LaSnSb₂ (P4/nmm); r2SCAN+rVV10; ratio of absorption cross-section to particle volume for a small sphere suspended in water at wavelengths of 400 to 700 nm: 14 μm²/μm³; ratio of absorption cross-section to particle volume for a small sphere suspended in water at wavelengths of 700 to 1350 nm: 4.2 μm²/μm³
Ta4GaC2S (P-6m2); r²SCAN; ratio of absorption cross-section to particle volume for a small sphere suspended in water at wavelengths of 400 to 700 nm: 17 μm²/μm³; ratio of absorption cross-section to particle volume for a small sphere suspended in water at wavelengths of 700 to 1350 nm: 4.3 μm²/μm³
Ba₃Pd₇Pt₂ (R3̄m); r²SCAN; ratio of absorption cross-section to particle volume for a small sphere suspended in water at wavelengths of 400 to 700 nm: 14 μm²/μm³; ratio of absorption cross-section to particle volume for a small sphere suspended in water at wavelengths of 700 to 1350 nm: 4.8 μm²/μm³
Ca4SiAs (P4/mmm); r²SCAN; ratio of absorption cross-section to particle volume for a small sphere suspended in water at wavelengths of 400 to 700 nm: 9.3 μm²/μm³; ratio of absorption cross-section to particle volume for a small sphere suspended in water at wavelengths of 700 to 1350 nm: 2.4 μm²/μm³
LaPd2Ge2 (I4/mmm); r²SCAN; ratio of absorption cross-section to particle volume for a small sphere suspended in water at wavelengths of 400 to 700 nm: 24 μm²/μm³; ratio of absorption cross-section to particle volume for a small sphere suspended in water at wavelengths of 700 to 1350 nm: 7.7 μm²/μm³
Ti₃Ga₂Al (C2/c); r²SCAN; ratio of absorption cross-section to particle volume for a small sphere suspended in water at wavelengths of 400 to 700 nm: 14 μm²/μm³; ratio of absorption cross-section to particle volume for a small sphere suspended in water at wavelengths of 700 to 1350 nm: 4.2 μm²/μm³
Zr₂Ta₃Mo (R3̄m); r²SCAN; ratio of absorption cross-section to particle volume for a small sphere suspended in water at wavelengths of 400 to 700 nm: 10 μm²/μm³; ratio of absorption cross-section to particle volume for a small sphere suspended in water at wavelengths of 700 to 1350 nm: 4.5 μm²/μm³
TaIrB (Pmma); r²SCAN; ratio of absorption cross-section to particle volume for a small sphere suspended in water at wavelengths of 400 to 700 nm: 10 μm²/μm³; ratio of absorption cross-section to particle volume for a small sphere suspended in water at wavelengths of 700 to 1350 nm: 4.3 μm²/μm³